Computed values

compound  system  functional  remark  result
NH2 adsorbed on Al/Rh-terminated RhAl(110)  -  optB88-vdW//rev-vdW-DF2  the same calculation in rev-vdW-DF2 missed its lab check  E_form using NH₃ gas and H₂ gas as references -0.55 eV
O interstitial in amorphous In-Ga-Zn-O (In:Ga:Zn = 4:1:1)  at a site where it rests at charge 0 as a peroxide ion, with O bonded to In at 2.21 Å, In at 2.24 Å, and O bonded to In at 2.16 Å, In at 2.19 Å, In at 2.36 Å, Fermi level at the conduction band minimum, against ½O2  DD-PBE0  a learned potential made the glass; not checked against measurements, and a related check on crystals missed; one site in one model  formation energy of the defect in the 0 charge state 0.80 eV; formation energy of the defect in the -2 charge state -1.15 eV
CHCH(C)O(ads) on Ir(211)  -  RPBE//rev-vdW-DF2  the same calculation in rev-vdW-DF2 missed its lab check  E_form (ref. CH₄(g), H₂O(g), H₂(g)) 4.99 eV
O at an interstitial site in amorphous In-Ga oxide (In:Ga = 1:2 at. ratio)  at a site where it rests at charge 0 as a peroxide ion, with O bonded to Ga at 2.00 Å, In at 2.27 Å, and O bonded to Ga at 1.91 Å, Ga at 2.02 Å, Fermi level at the conduction band minimum, against ½O2  HSE  a learned potential made the glass; not checked against measurements, and a related check on crystals missed; one site in one model  formation energy of the defect in the 0 charge state 1.32 eV; formation energy of the defect in the -2 charge state -1.06 eV
CH3CCHCCH3 adsorbed on Al-terminated θ-CuAl2(001)  -  optB88-vdW//rev-vdW-DF2  the same calculation in rev-vdW-DF2 missed its lab check  E_form using CH₄ gas and H₂ gas as references 4.06 eV
an O vacancy near the interface of amorphous HfO2 on monolayer WSe2  5.0 Å into the amorphous HfO2 from interface 2, at a site bonded to 3 Hf, Fermi level at the VBM of monolayer WSe2, against O2 molecules  HSE06+D3(BJ)  one site in one model; not checked against measurements  formation energy, charge state +1 4.87 eV; formation energy, charge state 0 6.60 eV
O-site F dopant in a-In₂O₃  O site originally coordinated by three In at 2.07, 2.08 and 2.14 Å, Fermi level at the CBM, relative to ½F₂ and ½O₂  r²SCAN  a learned potential made the glass; not checked against measurements; one site in one model  formation energy of the defect in the +1 charge state -2.10 eV
TiH(NH₂)F/TiN(100) with mixed N/Ti termination  -  rev-vdW-DF2  this method missed its lab check  formation energy relative to Ti(s), HF(g), NH₃(g) and H₂(g) -3.40 eV
CH₃CH₂O(ads) on Rh(111)  -  RPBE//rev-vdW-DF2  the same calculation in rev-vdW-DF2 missed its lab check  E_form (ref. CH₄(g), H₂O(g), H₂(g)) 2.33 eV
cyclo[CH(SiI₂)CHCHCHCH] on the (111) face of C54 TiSi₂, Si-terminated  -  r2SCAN+rVV10//rev-vdW-DF2  the same calculation in rev-vdW-DF2 missed its lab check  E_form using HI, SiH₄, CH₄ and H₂ gases as references 3.97 eV
interstitial O in amorphous In-Zn oxide (In:Zn = 5:1)  at a site where it rests at charge 0 as a peroxide ion, with O bonded to In at 2.11 Å, In at 2.17 Å, and O bonded to In at 2.12 Å, In at 2.16 Å, Fermi level at the conduction band minimum, against ½O2  DD-PBE0  a learned potential made the glass; not checked against measurements, and a related check on crystals missed; a single hole may be bound too weakly; one site in one model; includes a lasting rearrangement of the glass; a lower form of another sort isn't counted  formation energy of the defect in the -1 charge state 0.89 eV
F at an interstitial site in amorphous In-Ga oxide (In:Ga = 3:1 at. ratio)  site where it relaxes to a fluoride ion in the -1 charge state, d(F–In) = 2.09, 2.34, 2.37 Å, EF = EC, μ_F = ½E(F₂)  DD-PBE0  a learned potential made the glass; not checked against measurements; one site in one model; includes a lasting rearrangement of the glass  formation energy of the defect in the -1 charge state -3.21 eV
N_O in a-InGaZnO₄ (cooling rate 270 K/ps)  original O coordination: 1 Ga at 1.84 Å, 2 Zn at 1.98 and 2.15 Å, 1 In at 2.20 Å, electron chemical potential at the CBM, referred to half a molecule each of N₂ and O₂  r²SCAN  a learned potential made the glass; not checked against measurements, and a related check on crystals missed; a single hole may be bound too weakly; one site in one model  formation energy of the defect in the 0 charge state 4.57 eV
C2 adsorbed on Al-terminated Al3Ta(110)  -  RPBE//rev-vdW-DF2  the same calculation in rev-vdW-DF2 missed its lab check  E_form using CH₄ gas and H₂ gas as references 4.51 eV
Cl_O in amorphous In-Ga oxide (In:Ga = 1:1)  for EF at the conduction band minimum and ½Cl₂ and ½O₂ reservoirs, at the oxygen site formerly bound to gallium at 1.84 and 1.86 Å and indium at 2.08 Å  r²SCAN  a learned potential made the glass; not checked against measurements; one site in one model; includes a lasting rearrangement of the glass  formation energy of the defect in the +1 charge state 1.78 eV
interstitial F in amorphous In-Ga-Zn oxide (In:Ga:Zn = 5:1:3)  at a site where it rests at charge -1 as a fluoride ion, with F bonded to In at 2.17 Å, Zn at 2.20 Å, Zn at 2.23 Å, Fermi level at the conduction band minimum, against ½F2  DD-PBE0  a learned potential made the glass; not checked against measurements; one site in one model  formation energy of the defect in the -1 charge state -3.07 eV
Al(CH3)Cl adsorbed on Mo(110)  -  optB88-vdW//rev-vdW-DF2  the same calculation in rev-vdW-DF2 missed its lab check; a pose with a barely broken bond is lower; some starts fell apart, so it may be short-lived  formation energy relative to Al(s), CH₄(g), HCl(g) and H₂(g) -1.99 eV
an interstitial O2 molecule in amorphous In-Ga-Zn oxide (In:Ga:Zn = 2:1:2)  at a site beside a void where it rests at charge 0 as a triplet O2 molecule, with O bonded to Zn at 2.35 Å, and O bonded to In at 2.56 Å, Fermi level at the conduction band minimum, against O2 gas  HSE  a learned potential made the glass; not checked against measurements, and a related check on crystals missed; without dispersion; one site in one model  formation energy of the defect in the 0 charge state 1.42 eV; formation energy of the defect in the -1 charge state 0.83 eV; formation energy of the defect in the -2 charge state 0.40 eV
O interstitial in amorphous In-Ga-Zn-O (In:Ga:Zn = 3:2:1)  mean over 4 sites with 2 In + 1 Ga around the defect's anion, Fermi level at the conduction band minimum, against ½O2  HSE  a learned potential made the glass; not checked against measurements, and a related check on crystals missed  formation energy of the defect in the -2 charge state -0.67 eV
CF₂(ads) on Co(0001)  -  rev-vdW-DF2  this method missed its lab check  E_form (ref. HF(g), CH₄(g), H₂(g)) 2.28 eV
cyclo[C(CH₂CH₃)CH₂CHCHCHCH]* on Ru(10-11)  -  r2SCAN+rVV10//rev-vdW-DF2  the same calculation in rev-vdW-DF2 missed its lab check  E_form using CH₄ gas and H₂ gas as references 5.38 eV
Ti(CH3C(CH2)CH3)(CH3)Cl2 adsorbed on Al-terminated γ-TiAl(110)  -  optB88-vdW//rev-vdW-DF2  the same calculation in rev-vdW-DF2 missed its lab check; some starts fell apart, so it may be short-lived  formation energy relative to Ti(s), CH₄(g), HCl(g) and H₂(g) -0.97 eV
Ir(C2H4)F5 adsorbed on Al/Ir-terminated IrAl(110)  -  r2SCAN+rVV10//rev-vdW-DF2  the same calculation in rev-vdW-DF2 missed its lab check; some starts fell apart, so it may be short-lived  formation energy relative to Ir(s), CH₄(g), HF(g) and H₂(g) 2.31 eV
Mo(HCl)(NH₂)Cl₂ on β-Mo₂N(001) with both Mo and N atoms in the terminating layer  -  rev-vdW-DF2  this method missed its lab check; some starts fell apart, so it may be short-lived  formation energy relative to Mo(s), HCl(g), NH₃(g) and H₂(g) -4.36 eV
AlH(CH₃)/NiAl(110) with mixed Al/Ni termination  -  optB88-vdW//rev-vdW-DF2  the same calculation in rev-vdW-DF2 missed its lab check  formation energy relative to Al(s) and CH₄(g) -0.54 eV
cyclo[CH2CH2CHCHCH] adsorbed on W(110)  -  r2SCAN+rVV10//rev-vdW-DF2  the same calculation in rev-vdW-DF2 missed its lab check  E_form using CH₄ gas and H₂ gas as references 3.60 eV
SiN(CH₃)₂ on (110)-oriented tetragonal MoSi₂ with a mixed Mo/Si terminating layer  -  RPBE//rev-vdW-DF2  the same calculation in rev-vdW-DF2 missed its lab check  E_form using CH₄, NH₃, SiH₄ and H₂ gases as references 2.00 eV
CH₃CCHC(CH₂)O/CoSi(100) with mixed Co/Si termination  -  rev-vdW-DF2  this method missed its lab check  E_form (ref. CH₄(g), H₂O(g), H₂(g)) 4.42 eV
CH₃CH(CH₃)O(ads) on Ni(111)  -  r2SCAN+rVV10//rev-vdW-DF2  the same calculation in rev-vdW-DF2 missed its lab check  E_form (ref. CH₄(g), H₂O(g), H₂(g)) 1.14 eV
Ni(CH₃CH(CH₃)NC(CH₂)NCH(CH₃)CH₃) adsorbed on Ni/Si-terminated NiSi(111)  -  RPBE//rev-vdW-DF2  the same calculation in rev-vdW-DF2 missed its lab check  formation energy relative to Ni(s), CH₄(g), NH₃(g) and H₂(g) 8.12 eV
Ta(HI)NI adsorbed on the N termination of epsilon-TaN(10-11)  -  rev-vdW-DF2  this method missed its lab check; some starts fell apart, so it may be short-lived  formation energy relative to Ta(s), HI(g), NH₃(g) and H₂(g) -3.87 eV
surface-bound SiF₂CH₃ on silicon-terminated TaSi₂(10-12)  -  RPBE//rev-vdW-DF2  the same calculation in rev-vdW-DF2 missed its lab check  E_form using CH₄, SiH₄, HF and H₂ gases as references -2.06 eV